Simulation summary

Formula; System; Theory; Remark; Result
an isolated pair of neutral Mo and Ir atoms; lowest electronic state found, relative to the separate atoms; scalar-relativistic MP2; not checked against measurements; "interaction energy at a separation of 0.4 Å 7409.9 eV; interaction energy at a separation of 0.45 Å 5161.8 eV; interaction energy at a separation of 0.5 Å 3646.2 eV; interaction energy at a separation of 0.6 Å 1960.8 eV; interaction energy at a separation of 0.7 Å 1128.3 eV; interaction energy at a separation of 0.8 Å 661.1 eV"
isolated Ca⁰–Ga⁰ atom pair; lowest state found, E(AB) − E(A) − E(B); scalar-relativistic LDA; not checked against measurements; "interaction energy at a separation of 0.5 Å 1140.8 eV; interaction energy at a separation of 0.6 Å 608.5 eV; interaction energy at a separation of 0.7 Å 353.8 eV; interaction energy at a separation of 0.8 Å 221.2 eV; interaction energy at a separation of 0.9 Å 144.3 eV; interaction energy at a separation of 1 Å 95.39 eV"
isolated Mn⁰–W⁰ atom pair; lowest state found, E(AB) − E(A) − E(B); scalar-relativistic PBE0; "not checked against measurements; lacks spin-orbit coupling, which matters here"; "interaction energy at a separation of 1.6 Å 3.359 eV; interaction energy at a separation of 1.8 Å 0.513 eV; interaction energy at a separation of 2 Å -0.536 eV"
an isolated pair of neutral V and Zn atoms; lowest electronic state found, relative to the separate atoms; scalar-relativistic PBE0; not checked against measurements; "interaction energy at a separation of 0.6 Å 613.9 eV; interaction energy at a separation of 0.7 Å 351.3 eV; interaction energy at a separation of 0.8 Å 214.6 eV; interaction energy at a separation of 0.9 Å 135.6 eV; interaction energy at a separation of 1 Å 86.90 eV; interaction energy at a separation of 1.1 Å 55.91 eV"
isolated He⁰–I⁰ atom pair; lowest state found, E(AB) − E(A) − E(B); scalar-relativistic r²SCAN; not checked against measurements; "interaction energy at a separation of 0.1 Å 7090.7 eV; interaction energy at a separation of 0.125 Å 4906.0 eV; interaction energy at a separation of 0.15 Å 3590.2 eV; interaction energy at a separation of 0.2 Å 2148.8 eV; interaction energy at a separation of 0.25 Å 1384.0 eV; interaction energy at a separation of 0.3 Å 925.7 eV"
an isolated pair of neutral Ni and Sb atoms; lowest electronic state found, relative to the separate atoms; scalar-relativistic CCSD(T); not checked against measurements; interaction energy at a separation of 2.2 Å -1.546 eV
isolated H⁰–Fe⁰ atom pair; lowest state found, E(AB) − E(A) − E(B); scalar-relativistic r²SCAN; not checked against measurements; "interaction energy at a separation of 1.2 Å -1.096 eV; interaction energy at a separation of 1.3 Å -1.834 eV"
isolated H⁰–B⁰ atom pair; lowest state found, E(AB) − E(A) − E(B); scalar-relativistic Hartree-Fock; not checked against measurements; "interaction energy at a separation of 0.05 Å 1126.6 eV; interaction energy at a separation of 0.07 Å 734.2 eV; interaction energy at a separation of 0.1 Å 453.7 eV; interaction energy at a separation of 0.125 Å 330.9 eV; interaction energy at a separation of 0.15 Å 253.6 eV; interaction energy at a separation of 0.2 Å 163.8 eV"
isolated Cd⁰–Pt⁰ atom pair; lowest state found, E(AB) − E(A) − E(B); scalar-relativistic ωB97M-V; not checked against measurements; "interaction energy at a separation of 0.4 Å 8265.3 eV; interaction energy at a separation of 0.45 Å 5741.2 eV; interaction energy at a separation of 0.5 Å 4113.7 eV; interaction energy at a separation of 0.6 Å 2264.1 eV; interaction energy at a separation of 0.7 Å 1299.6 eV; interaction energy at a separation of 0.8 Å 762.7 eV"
isolated Kr⁰–Ag⁰ atom pair; lowest state found, E(AB) − E(A) − E(B); scalar-relativistic PBE0; not checked against measurements; "interaction energy at a separation of 1.3 Å 52.51 eV; interaction energy at a separation of 1.4 Å 34.87 eV; interaction energy at a separation of 1.5 Å 23.24 eV; interaction energy at a separation of 1.6 Å 15.51 eV; interaction energy at a separation of 1.8 Å 6.950 eV; interaction energy at a separation of 2 Å 3.170 eV"
isolated P⁰–Cu⁰ atom pair; lowest state found, E(AB) − E(A) − E(B); scalar-relativistic r²SCAN; not checked against measurements; "interaction energy at a separation of 1.1 Å 34.62 eV; interaction energy at a separation of 1.2 Å 21.29 eV; interaction energy at a separation of 1.3 Å 12.64 eV; interaction energy at a separation of 1.4 Å 6.912 eV; interaction energy at a separation of 1.5 Å 3.118 eV; interaction energy at a separation of 1.6 Å 0.653 eV"
isolated Na⁰–Sn⁰ atom pair; lowest state found, E(AB) − E(A) − E(B); scalar-relativistic ωB97M-V; not checked against measurements; "interaction energy at a separation of 0.6 Å 608.2 eV; interaction energy at a separation of 0.7 Å 372.8 eV; interaction energy at a separation of 0.8 Å 240.7 eV; interaction energy at a separation of 0.9 Å 154.9 eV; interaction energy at a separation of 1 Å 97.74 eV; interaction energy at a separation of 1.1 Å 62.33 eV"
isolated Mn⁰–Ba⁰ atom pair; lowest state found, E(AB) − E(A) − E(B); scalar-relativistic CCSD(T); not checked against measurements; "interaction energy at a separation of 0.9 Å 251.9 eV; interaction energy at a separation of 1 Å 156.0 eV; interaction energy at a separation of 1.1 Å 99.46 eV; interaction energy at a separation of 1.2 Å 65.04 eV; interaction energy at a separation of 1.3 Å 42.24 eV; interaction energy at a separation of 1.4 Å 27.63 eV"
an isolated pair of neutral K and Bi atoms; lowest electronic state found, relative to the separate atoms; scalar-relativistic PBE0; "not checked against measurements; lacks spin-orbit coupling, which matters here"; interaction energy at a separation of 3 Å -0.931 eV
isolated Li⁰–Re⁰ atom pair; lowest state found, E(AB) − E(A) − E(B); scalar-relativistic PBE0; "not checked against measurements; lacks spin-orbit coupling, which matters here"; "interaction energy at a separation of 1.3 Å 8.239 eV; interaction energy at a separation of 1.4 Å 5.982 eV; interaction energy at a separation of 1.5 Å 4.519 eV; interaction energy at a separation of 1.6 Å 3.061 eV; interaction energy at a separation of 1.8 Å 1.159 eV; interaction energy at a separation of 2 Å 0.115 eV"
isolated Li⁰–Pb⁰ atom pair; lowest state found, E(AB) − E(A) − E(B); scalar-relativistic ωB97M-V; "not checked against measurements; lacks spin-orbit coupling, which matters here"; "interaction energy at a separation of 1.3 Å 12.91 eV; interaction energy at a separation of 1.4 Å 8.892 eV; interaction energy at a separation of 1.5 Å 6.136 eV; interaction energy at a separation of 1.6 Å 4.112 eV; interaction energy at a separation of 1.8 Å 1.302 eV; interaction energy at a separation of 2 Å -0.182 eV"
an isolated pair of neutral C and Xe atoms; lowest electronic state found, relative to the separate atoms; scalar-relativistic PBE0; not checked against measurements; "interaction energy at a separation of 0.45 Å 942.7 eV; interaction energy at a separation of 0.5 Å 706.6 eV; interaction energy at a separation of 0.6 Å 409.5 eV; interaction energy at a separation of 0.7 Å 250.0 eV; interaction energy at a separation of 0.8 Å 161.7 eV; interaction energy at a separation of 0.9 Å 107.9 eV"
isolated B⁰–Pd⁰ atom pair; lowest state found, E(AB) − E(A) − E(B); scalar-relativistic CCSD(T); "not checked against measurements; less sure, as one determinant describes the pair poorly"; interaction energy at a separation of 0.7 Å 164.7 eV
isolated Al⁰–Pb⁰ atom pair; lowest state found, E(AB) − E(A) − E(B); scalar-relativistic LDA; "not checked against measurements; lacks spin-orbit coupling, which matters here"; "interaction energy at a separation of 1 Å 132.0 eV; interaction energy at a separation of 1.1 Å 84.59 eV; interaction energy at a separation of 1.2 Å 55.11 eV; interaction energy at a separation of 1.3 Å 36.29 eV; interaction energy at a separation of 1.4 Å 23.92 eV; interaction energy at a separation of 1.5 Å 15.58 eV"
an isolated pair of neutral F and Ca atoms; lowest electronic state found, relative to the separate atoms; scalar-relativistic MP2; not checked against measurements; "interaction energy at a separation of 0.9 Å 50.16 eV; interaction energy at a separation of 1 Å 31.03 eV; interaction energy at a separation of 1.1 Å 19.01 eV; interaction energy at a separation of 1.2 Å 10.70 eV; interaction energy at a separation of 1.3 Å 4.755 eV; interaction energy at a separation of 1.4 Å 0.605 eV"
isolated Ga⁰–Rh⁰ atom pair; lowest state found, E(AB) − E(A) − E(B); scalar-relativistic Hartree-Fock; not checked against measurements; "interaction energy at a separation of 0.7 Å 626.8 eV; interaction energy at a separation of 0.8 Å 378.8 eV; interaction energy at a separation of 0.9 Å 238.0 eV; interaction energy at a separation of 1 Å 151.7 eV; interaction energy at a separation of 1.1 Å 97.63 eV; interaction energy at a separation of 1.2 Å 62.45 eV"
isolated Mn⁰–Cd⁰ atom pair; lowest state found, E(AB) − E(A) − E(B); scalar-relativistic ωB97M-V; not checked against measurements; "interaction energy at a separation of 0.7 Å 583.3 eV; interaction energy at a separation of 0.8 Å 347.5 eV; interaction energy at a separation of 0.9 Å 218.4 eV; interaction energy at a separation of 1 Å 142.6 eV; interaction energy at a separation of 1.1 Å 95.62 eV; interaction energy at a separation of 1.2 Å 64.89 eV"
isolated Sb⁰–Cs⁰ atom pair; lowest state found, E(AB) − E(A) − E(B); scalar-relativistic Hartree-Fock; not checked against measurements; "interaction energy at a separation of 2.4 Å 3.715 eV; interaction energy at a separation of 2.6 Å 2.189 eV; interaction energy at a separation of 2.8 Å 1.006 eV; interaction energy at a separation of 3 Å 0.344 eV"
isolated Ne⁰–Nb⁰ atom pair; lowest state found, E(AB) − E(A) − E(B); scalar-relativistic MP2; not checked against measurements; "interaction energy at a separation of 0.3 Å 3179.6 eV; interaction energy at a separation of 0.35 Å 2166.3 eV; interaction energy at a separation of 0.4 Å 1537.6 eV; interaction energy at a separation of 0.45 Å 1128.2 eV; interaction energy at a separation of 0.5 Å 843.2 eV; interaction energy at a separation of 0.6 Å 471.5 eV"